- orthorhombic AcPd₄Al in Cmmm: DFT-r2SCAN Re(ε) at 633 nm -5.8, ε″(633 nm) 19
- cubic PdAg₃ in Pm-3m: DFT-r2SCAN Re(ε) at 633 nm -10, ε″(633 nm) 11
- orthorhombic HfSb in Cmcm: DFT-r2SCAN Re(ε) at 633 nm 8.0, ε″(633 nm) 20
- orthorhombic Ho₃Ru₂Ge₃ in Cmcm: DFT-r2SCAN Re(ε) at 633 nm 3.8, ε″(633 nm) 15
- Ba3Ni7Al2 in R-3m: DFT-r2SCAN Re(ε) at 633 nm -5.4, ε″(633 nm) 14
- Zr3RuCu2 in P4/mmm: DFT-r2SCAN Re(ε) at 633 nm -2.7, ε″(633 nm) 20
- MgPtIn2 in Cmcm: DFT-r2SCAN Re(ε) at 633 nm -2.0, ε″(633 nm) 17
- orthorhombic La₅YGa₆ in Cmmm: DFT-r2SCAN Re(ε) at 633 nm -5.4, ε″(633 nm) 24
- La8Sb3PTe4 in R-3m: r2SCAN+rVV10 Re(ε) at 633 nm 8.4, ε″(633 nm) 4.3
- LaSn2Bi2 in Cmcm: r2SCAN+rVV10 Re(ε) at 633 nm -19, ε″(633 nm) 27
- orthorhombic Pt₃Cu₂In in Cmmm: DFT-r2SCAN Re(ε) at 633 nm -4.5, ε″(633 nm) 18
- orthorhombic Sr₃Pd₂Zn₉ in Immm: DFT-r2SCAN Re(ε) at 633 nm -13, ε″(633 nm) 14
- orthorhombic CaCoSi₂ in Cmcm: DFT-r2SCAN Re(ε) at 633 nm -2.1, ε″(633 nm) 12
- cubic Ba₂RhZrO₆ in Fm-3m: DFT-r2SCAN Re(ε) at 633 nm 5.7, ε″(633 nm) 1.4
- cubic ScHfZnAl in F-43m: DFT-r2SCAN Re(ε) at 633 nm -0.76, ε″(633 nm) 25
- Y5ZrSb6 in C2/m: r2SCAN+rVV10 Re(ε) at 633 nm 9.0, ε″(633 nm) 14
- tetragonal DyMn₁₂ in I-4m2: DFT-r2SCAN Re(ε) at 633 nm 2.3, ε″(633 nm) 18
- MgTi2Pd4Zn in R-3m: DFT-r2SCAN Re(ε) at 633 nm -3.0, ε″(633 nm) 16
- tetragonal Sr₂Pd₃PtBi₄ in P-4m2: r2SCAN+rVV10 Re(ε) at 633 nm -4.7, ε″(633 nm) 9.1
- orthorhombic Gd₂FeCo₂ in Immm: DFT-r2SCAN Re(ε) at 633 nm -1.1, ε″(633 nm) 19
- tetragonal La₂Pt₄In₃Sn in P-4m2: DFT-r2SCAN Re(ε) at 633 nm -5.9, ε″(633 nm) 13
- tetragonal ScNiCu₂ in I-4m2: DFT-r2SCAN Re(ε) at 633 nm 2.9, ε″(633 nm) 25
- tetragonal SrAgBi₂ in P4/nmm: r2SCAN+rVV10 Re(ε) at 633 nm -3.9, ε″(633 nm) 3.1
- monoclinic La₂V₂N₅ in C2/m: DFT-r2SCAN Re(ε) at 633 nm 9.5, ε″(633 nm) 3.5